Calculated properties

[optB88-vdW] ordered Ga0.75Al0.25Sb0.25P0.25As0.5 in No. 6: mixing enthalpy with respect to Pm Ga3AlP2As2 and Pm Ga3AlSb2As2 = 14.15 meV atom⁻¹